DFT results

Compound  Space group  Method  Remark  Heat of formation [eV atom⁻¹]  experimental value
orthorhombic InAgO  Cmme, orthorhombic  DFT-PBEsol  -  -0.32  -
cubic CsMnCl3  -  SCAN  doubtful: it includes the strain energy of another functional's geometry  -1.92  CsMnCl3 (CsMnCl3-I, rhombohedral, R-3m): formation enthalpy = -228.8 kcal/mol (298 K, solution calorimetry)
monoclinic ordered Hf0.25Zr0.25Ti0.5O2  Cm, monoclinic  DFT (r2SCAN)  -  -3.56  -
BaCaSbH  P63mc  hybrid DFT (HSE06)  -  -0.93  -
AuCu2Al  P4/mmm  DFT-PBEsol  -  -0.25  -
rhombohedral VS2H  R3m, rhombohedral  DFT (LDA)  -  -0.86  -
LaAgIn5  P4/mmm  r²SCAN+SOC  -  -0.36  -
hexagonal HfScZn4  P63mc, hexagonal  PET-OMAD-S (machine-learned potential)  -  -0.29  -